First-principles data

r2SCAN+rVV10 predicts that a film of hexagonal praseodymium (0001) on trigonal IrGe4 (10-11) has an ideal work of separation of 3.02 J m⁻², a minimum atom–atom distance between film and substrate of 2.86 Å and a ΔΦ (Pr relative to IrGe4) of -1.25 eV.
r2SCAN+rVV10 predicts that potassium tantalate (110) covered by rhodium (001) (remark: this method failed a lab check: a work of adhesion's change between two substrates) has an ideal work of separation of 1.36 J m⁻², an effective work of adhesion min(W_sep, 2γ_metal) of 1.36 J m⁻² and a contact angle of 124 deg.
r2SCAN+rVV10 gives In(101) on NiSi2(110) (fluorite structure) an ideal work of separation of 1.40 J m⁻², an effective work of adhesion min(W_sep, 2γ_metal) of 1.03 J m⁻², a contact angle of 0 deg and an interfacial distance of 2.43 Å.
r2SCAN+rVV10 predicts that a film of tetragonal tungsten disilicide (101) on hexagonal LiPd (10-11) has an ideal work of separation of 2.86 J m⁻², a minimum atom–atom distance between film and substrate of 2.34 Å and a ΔΦ (WSi2 relative to LiPd) of 1.49 eV.